First-principles data

3C-SiC (space group F-43m), H on C's site, charge +1, H relaxed off the site, like an interstitial beside a vacancy
functional: r²SCAN
distance of the hydrogen atom from its nominal lattice position: 1.02 Å

zinc-blende GaAs (space group F-43m), H on As's site, charge -2, H relaxed off the site, like an interstitial beside a vacancy
functional: r²SCAN
distance of the hydrogen atom from its nominal lattice position: 1.16 Å

w-AlN, hydrogen substituting for nitrogen, charge -1, 1 unpaired electron, H relaxed off the site, like an interstitial beside a vacancy
functional: r²SCAN
distance of the hydrogen atom from its nominal lattice position: 1.37 Å

wurtzite InN, hydrogen substituting for nitrogen, charge +2
functional: r²SCAN
distance of the hydrogen atom from its nominal lattice position: 0.19 Å